formula  system  theory  remark  Ge 3d5/2 XPS binding energy referred to the vacuum level of the surface before adsorption and calibrated to a single measured peak [eV]  ΔBE(Ge 3d5/2) vs. the substrate peak [eV]
bare Ge(100) in the p(2×2) buckled-dimer reconstruction  surface Ge atom (bonded to 3 Ge, and to Mo of the adsorbate; 0.5 Å below the adsorbate-free surface's top heavy atom; one of 2 alike) beside reacted Mo(CO)6 (split into C5MoO5 (on Ge) and CO (on Ge)), surface coverage 0.78 nm⁻²  HSE06 ΔSCF on r²SCAN+rVV10 geometries  its lab check passed, but had no case like this; a 3p hole stands in for the 3d one; other products may be lower  33.63  -0.20